When an isolated sheet of Ti<sub>2</sub>S<sub>3</sub>Se is calculated with DFT (r2SCAN), the formation energy is -1.45 eV per atom.
We ran DFT (PBE) on orthorhombic Pb<sub>2</sub>TiZrO<sub>6</sub> (space group Pmm2, orthorhombic) and found that its formation energy is -2.38 eV per atom.
When hexagonal HfSeTe (space group P6<sub>3</sub>mc, hexagonal) is calculated with MACE-MPA-0 (machine-learned potential) (remark: doubtful: it includes the strain energy of another functional's geometry), the formation energy is -0.96 eV per atom.
We ran DFT (LDA) on Ba2SnTiO6 (space group P4mm) (remark: doubtful: it includes the strain energy of another functional's geometry) and found that its formation energy is -3.00 eV per atom.
When Li3SbS4 (space group I-43m) is calculated with DFT (PBEsol), the formation energy is -0.74 eV per atom.
We ran r²SCAN+SOC on trigonal Ti<sub>3</sub>W<sub>3</sub>Al<sub>2</sub>C<sub>4</sub> (space group P3m1, trigonal) (remark: doubtful: it includes the strain energy of another functional's geometry) and found that its formation energy is -0.47 eV per atom.
When orthorhombic Ta<sub>5</sub>Nb (space group Pmmm, orthorhombic) is calculated with DFT (PBE), the formation energy is 0.17 eV per atom.
When monoclinic InGaSbAs (space group Cm, monoclinic) is calculated with DFT (PBEsol), the formation energy is -0.12 eV per atom.
When AlSi2NbO8 (space group I-4m2) is calculated with DFT (PBEsol), the formation energy is -2.79 eV per atom.
We ran PET-OMAD-S (machine-learned potential) on LiKBr2 (space group P4/mmm) and found that its formation energy is -1.55 eV per atom.
When SSeTeZn3 (space group P3m1) is calculated with SevenNet-l3i5 (machine-learned potential), the formation energy is -0.62 eV per atom.
When rhombohedral AlIn<sub>3</sub>O<sub>6</sub> (space group R32, rhombohedral) (R3 ordered phase, 38% dissimilar pairs) is calculated with DFT (r2SCAN), the formation energy is -2.19 eV per atom.
We ran PET-OMat-S (machine-learned potential) on trigonal Ga<sub>2</sub>AlP<sub>2</sub>As (space group P3m1, trigonal) and found that its formation energy is -0.45 eV per atom.
When CoNi3Si4 (space group R3) is calculated with optB88-vdW (remark: doubtful: it includes the strain energy of another functional's geometry), the formation energy is -0.34 eV per atom.
We ran MS2 on CdAl2Se2Te2 (space group P1) (remark: doubtful: it includes the strain energy of another functional's geometry) and found that its formation energy is -0.63 eV per atom.
When TiMoAlC (space group P-6m2) is calculated with PET-OMAD-S (machine-learned potential), the formation energy is -0.55 eV per atom.